Relaxed structures from a DFT study of interstitial O near the interface of amorphous Al2O3 on amorphous InGaZnO4

They can include metastable forms and reference structures, such as a clean host or a free molecule. Learned potentials proposed many of the starting structures, and made any amorphous part.

A periodic cell (Al104Ga40In40O317Zn40), relaxed in HSE06:
541
Lattice="11 11 0 -11 11 0 0 0 25.6374" pbc="T T T"
O -3.415 9.478 0.214
O 7.599 9.45 0.207
O 0.278 9.908 0.222
Ga -2.742 14.65 0.151
O 0.28 20.929 0.233
Ga -2.682 3.756 0.302
In 2.602 14.962 0.44
In 2.646 3.999 0.5
O -1.942 16.389 0.503
O -5.287 7.21 0.623
Zn 6.899 11.202 0.631
Zn 3.53 11.571 0.65
O 5.722 7.203 0.662
Zn -4.107 11.228 0.664
Zn -7.44 11.591 0.659
In -7.392 7.553 1.045
In -1.585 9.093 1.037
In -1.574 20.072 1.044
Ga -5.309 5.321 1.051
O -2.002 5.33 1.076
In 3.605 7.491 1.057
O 1.406 7.705 1.115
O 1.438 18.758 1.103
In -0.032 6.139 1.162
O 5.835 14.217 1.161
O -5.099 14.271 1.179
Ga -5.15 16.358 1.207
O 3.836 16.417 1.248
In 0.037 17.185 1.155
O 3.927 5.397 1.288
O -3.025 16.548 1.46
O -1.903 2.686 1.613
Zn 0.013 2.895 1.613
O -7.628 9.843 1.567
O 3.334 9.849 1.559
O -7.924 13.244 1.645
O 3.026 13.238 1.616
O -1.905 13.87 1.589
Zn 0.009 13.908 1.56
O 0.408 0.959 1.737
O 0.345 11.982 1.686
Zn 1.469 9.63 1.818
Zn -9.505 9.704 1.815
O 0.927 4.482 2.204
O 0.862 15.512 2.202
O -5.187 11.337 2.335
O 5.834 11.278 2.315
O -1.364 7.558 2.512
O 8.834 10.522 2.506
O -2.198 10.598 2.463
O -1.259 18.492 2.511
Ga 5.843 13.1 2.556
Ga -5.176 13.164 2.584
O -4.616 5.571 2.838
Zn -2.555 5.804 2.922
O -6.682 7.724 3.054
O 4.216 7.755 3.078
Ga -0.632 11.318 3.074
Ga 10.385 11.29 3.093
O -4.796 16.637 3.091
Zn -2.581 17.003 3.294
In 4.26 9.901 3.439
Ga -8.156 13.041 3.441
Ga 2.853 13.037 3.419
Zn -2.135 2.857 3.519
O 0.398 9.739 3.477
In -6.704 9.904 3.451
Zn -2.166 13.945 3.485
O 0.448 20.735 3.494
O 1.004 6.714 3.716
O 1.139 17.738 3.692
O 7.183 13.035 3.814
O -3.813 13.086 3.821
O -6.4 13.675 3.909
O 4.619 13.652 3.861
Ga -0.172 18.989 3.945
Ga 1.305 4.872 4.002
Ga -0.291 8 3.954
Zn 5.023 15.665 3.967
Ga 1.38 15.891 3.962
In -3.614 10.943 4.119
In 7.387 10.892 4.137
O -8.085 11.358 4.109
O 2.891 11.359 4.108
Zn -6.092 15.676 4.11
O -1.704 4.554 4.259
Zn 2.813 7.148 4.254
In -4.972 7.345 4.269
Zn 2.948 18.118 4.279
O 1.634 3.006 4.388
In 5.923 7.35 4.362
O -4.947 9.399 4.381
O 6.001 9.4 4.416
O 1.66 14.025 4.358
O -1.681 15.563 4.367
O -0.888 1.443 4.496
O -0.884 12.489 4.467
O 3.137 5.216 4.642
O 3.242 16.176 4.552
O -3.103 6.912 4.999
Zn -9.354 10.198 5.043
Zn 1.595 10.2 5.027
O -8 8.841 5.128
O -3.143 17.892 5.06
O 2.934 8.838 5.155
O -2.255 10.101 5.497
O 8.74 10.057 5.524
Ga 5.701 13.394 5.501
O 6.176 15.195 5.518
Ga -5.342 13.397 5.553
Zn 0.099 14.002 5.645
O -4.859 15.185 5.639
Zn 0.11 2.94 5.69
O -0.38 19.088 5.73
O -0.395 8.135 5.75
O 0.795 4.901 5.917
O -4.473 11.863 5.926
O 6.573 11.87 5.941
O 0.878 15.929 5.873
In -2.761 5.017 5.952
O -5.939 6.85 6.108
In -2.773 15.961 6.053
O 5.014 6.844 6.187
In 2.735 4.051 6.43
In 2.789 15.024 6.353
In 9.757 11.529 6.505
In -1.237 11.578 6.475
In -2.37 8.254 6.563
O -6.91 13.327 6.617
O 4.13 13.314 6.574
In -2.33 19.227 6.609
Zn 0.244 6.556 6.729
O -10.177 10.735 6.729
O 0.804 10.752 6.726
Zn 0.282 17.538 6.729
In -7.12 8.305 6.939
O -1.293 2.585 7.046
In 3.809 8.302 6.961
O -1.3 13.641 7.027
Zn 2.723 11.944 7.115
O 1.458 2.534 7.218
Zn -8.289 11.94 7.151
O 1.47 13.541 7.167
O -6.86 10.4 7.316
O 4.139 10.398 7.308
Zn -5.376 5.402 7.375
O -1.642 6.331 7.373
Zn -5.397 16.393 7.431
O -1.601 17.297 7.398
O 1.692 7.702 7.635
O 1.736 18.698 7.609
In -4.643 10.83 7.675
In 6.358 10.812 7.671
O -3.579 4.437 7.78
O -3.96 8.826 7.804
O 7.055 8.811 7.822
Ga 0.793 9.327 7.924
O -3.584 15.443 7.883
Ga 0.821 20.307 7.924
O 3.954 4.495 8.047
O 3.983 15.494 7.985
O -2.569 11.436 8.142
O 8.425 11.413 8.168
In -2.916 13.556 8.546
In 8.073 13.561 8.51
Ga 4.407 13.724 8.549
O 6.072 12.89 8.649
Ga -6.606 13.716 8.585
O -0.874 20.043 8.63
O -0.886 9.077 8.673
O -4.932 12.889 8.66
In 0.222 3.023 8.842
In 0.247 14.026 8.805
Zn -2.469 5.523 9.014
O -6.805 8.327 9.034
O 4.169 8.341 9.05
O -7.678 12.163 9.14
O 3.32 12.184 9.113
Zn -2.414 16.507 9.065
Ga -7.121 10.219 9.209
Ga 3.872 10.236 9.199
O -5.09 6.116 9.271
O 5.879 6.127 9.303
O -9.035 9.765 9.361
O 1.956 9.785 9.352
O -0.046 12.102 9.54
O -0.045 1.09 9.564
O -1.581 3.801 9.64
Zn 2.229 7.616 9.607
In -4.706 8.143 9.647
Zn 2.249 18.588 9.577
In 6.274 8.146 9.651
O -1.542 14.784 9.657
O -5.302 10.381 9.794
O 5.687 10.391 9.791
O 1.651 3.899 10.036
In -1.636 10.919 9.978
In 9.348 10.936 10.006
O 1.667 14.9 10.014
Zn 1.652 11.525 10.145
Ga -1.018 18.907 10.144
O -2.69 7.068 10.232
Ga -1.029 7.915 10.169
Zn -9.345 11.504 10.162
O -2.678 18.061 10.238
Ga 4.67 5.293 10.386
O 0.468 6.933 10.416
O -6.498 14.432 10.397
O 4.515 14.441 10.364
Ga 4.7 16.299 10.372
O 0.478 17.919 10.392
Zn -4.867 12.233 10.563
Zn 6.123 12.249 10.554
O -2.912 12.496 10.595
O 8.074 12.514 10.598
O 3.192 6.431 10.785
O 3.217 17.43 10.768
Ga 2.849 3.023 11.209
Ga 2.868 14.025 11.185
O -1.266 9.382 11.328
O -1.253 20.375 11.305
In 1.185 5.335 11.622
In 1.188 16.321 11.605
In -1.82 2.85 11.748
O -8.832 12.414 11.733
O 2.178 12.421 11.717
In -1.802 13.833 11.751
O -7.618 9.368 11.86
O 3.375 9.361 11.863
O -5.559 5.935 12.03
O 5.427 5.933 12.043
Zn -3.462 6.278 11.983
Ga -6.778 7.521 11.987
Ga 4.215 7.519 11.994
O -5.108 8.485 11.963
O 5.885 8.485 11.956
Zn -3.471 17.266 11.978
O -5.745 12.212 12.248
O 5.246 12.219 12.243
O -0.07 3.704 12.268
O -0.053 14.688 12.268
O -2.894 4.523 12.407
Zn -6.006 10.328 12.427
Zn 4.985 10.332 12.417
O -2.887 15.513 12.398
O 2.831 4.264 12.532
O 2.845 15.264 12.51
O -0.877 1.091 12.796
O -0.863 12.086 12.806
Ga 0.943 1.264 13.083
Ga -1.208 8.943 13.129
Ga 0.958 12.272 13.075
Ga -1.209 19.931 13.104
O -2.702 7.756 13.225
O -2.708 18.755 13.21
Ga -8.714 9.115 13.346
O 0.541 8.28 13.445
Ga 2.285 9.11 13.352
Zn 4.352 15.9 13.442
O 0.543 19.275 13.424
Zn 4.35 4.893 13.45
O 3.263 7.356 13.531
O 3.268 18.358 13.522
O 0.605 16.609 13.648
O 0.591 5.616 13.666
Ga -5.058 13.034 13.701
Ga 5.934 13.038 13.698
Ga -4.313 8.435 13.774
Ga 6.682 8.435 13.764
O -3.207 13.18 13.783
O 7.785 13.185 13.782
O -9.472 10.745 13.939
O 1.548 10.754 13.931
O -5.122 14.836 14.029
O 5.871 14.839 14.031
Al 0.054 3.999 14.053
Al -3.248 4.058 14.069
O -4.752 10.183 14.083
O 6.243 10.184 14.075
Al 0.068 14.995 14.053
Al -3.24 15.053 14.063
O 1.012 2.544 14.346
O 1.031 13.544 14.345
O -1.508 9.934 14.624
O 9.488 9.935 14.591
Al 0.65 6.984 14.675
Al 0.657 17.979 14.652
O -1.557 3.815 14.85
In -1.689 12.063 14.801
In 9.302 12.066 14.794
O -1.547 14.815 14.844
O -3.526 5.579 15.046
O -3.522 16.572 15.042
O -7.887 9.229 15.119
O 3.121 9.23 15.124
O -5.254 7.604 15.228
O 5.753 7.602 15.225
Al -7.349 7.506 15.335
Al 3.651 7.504 15.34
O 4.136 5.696 15.36
O -5.678 12.448 15.382
O 5.321 12.448 15.381
O 4.135 16.699 15.354
O -0.793 7.236 15.635
O -0.795 18.23 15.597
Al -9.052 10.429 15.681
Al 1.962 10.441 15.669
Al -4.812 10.929 15.682
Al 6.186 10.927 15.675
O 3.081 3.404 15.849
Al -5.164 5.683 15.832
O 1.983 6.772 15.763
Al -5.16 16.681 15.828
O 1.982 17.775 15.75
O 3.087 14.409 15.853
Al -1.163 19.965 16.039
Al 1.41 2.527 16.096
O 0.675 4.267 16.134
Al 2.46 5.048 16.103
Al -2.36 6.491 16.068
Al -1.161 8.972 16.09
Al 1.421 13.53 16.095
O 0.681 15.27 16.121
Al 2.462 16.054 16.098
Al -2.354 17.486 16.059
O -3.174 11.316 16.227
O 7.825 11.312 16.22
O -8.763 11.998 16.321
O 2.259 12.004 16.321
O -2.81 8.245 16.373
O 8.203 8.243 16.369
O 0.483 9.664 16.379
Al -6.397 13.758 16.421
Al 4.607 13.76 16.424
O 0.46 20.653 16.391
O -0.47 1.873 16.458
O -0.456 12.876 16.457
Al -1.168 3.574 16.669
Al -1.158 14.578 16.665
O -5.465 9.749 16.802
O 5.541 9.745 16.798
O -5.242 15.095 16.784
O 5.757 15.098 16.784
Al -4.488 8.212 16.935
Al 6.524 8.213 16.93
O -2.069 5.138 17.201
O -2.909 13.806 17.237
O 8.082 13.801 17.246
O -2.057 16.141 17.197
O -7.03 7.665 17.296
O 3.97 7.661 17.3
O -4.338 6.385 17.367
O -4.328 17.385 17.359
Al -3.707 4.314 17.626
Al -3.7 15.318 17.616
O -8.279 10.153 17.691
O 2.74 10.163 17.701
Al -6.809 9.312 17.846
Al 4.2 9.307 17.848
Al 7.905 12.145 17.776
Al -3.095 12.155 17.778
O 2.535 5.211 17.872
O -6.711 12.919 17.925
O 4.309 12.932 17.939
O 2.534 16.22 17.865
O 1.538 2.575 18.073
Al 0.998 9.582 18.086
O 1.548 13.579 18.07
Al 0.979 20.572 18.104
Al -8.373 12.045 18.152
Al 2.647 12.056 18.151
Al 2.738 6.877 18.337
Al 2.747 17.88 18.343
O -0.681 3.508 18.503
O -0.809 9.09 18.541
O -0.671 14.511 18.501
Al -0.112 1.788 18.649
Al 1.147 4.307 18.622
O 1.379 7.947 18.566
O -4.509 11.534 18.646
Al -0.102 12.793 18.645
Al 1.161 15.311 18.627
O 1.384 18.94 18.582
O -0.797 20.085 18.6
O -4.263 8.488 18.715
O 6.748 8.49 18.71
O 6.495 11.527 18.651
O -1.665 11.814 18.748
O -10.128 11.205 18.838
O 0.875 11.204 18.831
O 9.33 11.804 18.753
O 0.116 5.748 18.878
O 0.123 16.744 18.904
Al -3.788 6.779 19.145
Al -3.787 17.779 19.141
Al -1.538 5.047 19.211
Al -1.532 16.041 19.222
O -3.527 4.737 19.334
O -2.052 6.832 19.328
Al -0.3 7.435 19.269
O -3.526 15.733 19.325
O -2.053 17.821 19.342
Al -0.3 18.43 19.297
Al -5.894 12.492 19.459
Al 5.13 12.503 19.476
O -6.442 9.348 19.625
O 4.56 9.341 19.63
Al -1.507 10.302 19.64
Al 9.484 10.301 19.665
Al -4.611 9.964 19.787
Al 6.388 9.957 19.794
O -7.651 11.861 19.885
O 3.348 11.879 19.887
O 3.493 17.742 19.944
O 3.457 6.744 19.951
O 1.861 4.253 20.34
O 5.943 6.381 20.323
O 1.911 15.249 20.325
O -5.027 6.386 20.359
O 0.466 12.917 20.449
O -5.041 13.804 20.418
O 0.444 1.915 20.451
O -2.994 10.17 20.491
O 7.996 10.165 20.511
O 6 13.796 20.459
Al -6.13 7.767 20.73
Al 4.851 7.758 20.736
Al -10.034 11.202 20.727
Al 0.984 11.197 20.713
O -8.952 9.755 20.843
O 2.072 9.75 20.84
Al -4.855 15.62 20.754
Al 6.172 15.62 20.791
O -1.222 4.71 20.941
Al 3.762 10.459 20.941
O -5.418 11.345 20.88
O 5.577 11.346 20.88
O 0.119 7.47 20.994
Al -7.254 10.437 20.954
O -1.211 15.687 20.953
O 0.105 18.464 21.021
Al 2.949 5.471 21.051
O -0.546 10.364 21.069
Al 2.974 16.479 21.051
O -0.566 21.383 21.098
O -4.781 8.79 21.445
O 6.21 8.77 21.448
Al 1.291 3.006 21.469
Al 1.34 14.005 21.453
O 4.375 4.566 21.625
O 4.396 15.571 21.637
Al 0.067 5.779 21.803
Al 1.677 8.163 21.762
Al 6.617 12.65 21.814
Al -4.422 12.666 21.76
Al 0.084 16.765 21.826
Al 1.661 19.175 21.767
O 3.623 8.246 22.001
O -7.361 8.3 21.979
Al -3.388 9.618 22.119
Al 7.601 9.598 22.136
O 1.863 17.308 22.139
O 1.833 6.278 22.153
O -2.763 13.306 22.16
O 8.276 13.343 22.25
O -3.807 15.846 22.243
O -3.8 4.854 22.308
Al -2.158 15.127 22.339
Al -2.113 4.202 22.394
O -10.002 11.468 22.537
O 1.009 11.452 22.521
O 2.722 13.431 22.471
O -8.318 13.453 22.479
O 0.439 3.979 22.638
O 0.538 15.014 22.619
O -7.129 10.946 22.754
O 3.872 10.917 22.751
Al -0.377 10.217 22.852
Al -6.861 14.348 22.89
Al 4.165 14.346 22.891
Al -0.396 21.237 22.877
O -1.927 9.059 22.965
O -3.95 11.123 23.007
O 7 11.092 22.998
O -1.936 20.051 22.995
O -1.198 5.936 23.085
O -5.408 13.351 23.094
O 5.627 13.381 23.121
O -1.156 16.918 23.122
O 0.779 8.841 23.266
Al 2.475 11.842 23.287
Al -8.532 11.859 23.3
O 0.779 19.871 23.268
O -5.94 6.5 23.575
O 5.054 6.453 23.582
Al 4.164 7.912 23.625
Al -6.825 7.968 23.606
Al -4.41 5.772 23.704
Al 5.359 10.825 23.717
Al -5.626 10.896 23.713
Al -4.415 16.723 23.672
Al -1.7 7.458 23.756
Al -2.353 12.612 23.767
Al -1.7 18.432 23.777
Al 8.713 12.73 23.867
O -1.014 11.487 24.136
O -1.676 14.454 24.068
O -1.681 3.55 24.201
O -3.398 7.168 24.185
O 5.387 9.122 24.237
O -5.603 9.177 24.22
O 9.99 11.524 24.177
O -3.407 18.125 24.177
Al 0.113 3.929 24.332
Al 0.079 14.938 24.28
O -6.952 14.457 24.652
O 4.079 14.474 24.655
O 2.86 19.088 24.741
O 2.849 8.043 24.761
O 2.135 11.544 24.943
O -4.32 15.466 24.94
Al 1.059 8.389 25.004
O -8.854 11.547 24.961
Al 5.728 13.639 25.011
Al -5.274 13.71 24.996
Al 1.074 19.436 24.998
O -4.301 4.626 25.102
O -3.474 12.909 25.144
O 1.023 5.117 25.236
O -0.717 7.661 25.222
Al -4.429 8.236 25.164
Al 6.579 8.193 25.177
O -5.791 11.849 25.218
O 5.197 11.806 25.206
O 7.511 12.959 25.174
O 0.995 16.111 25.222
O -0.694 18.691 25.227
O 0.549 2.559 25.331
O 0.552 13.567 25.284
Al 0.436 0.749 25.489
Al 0.421 11.741 25.458
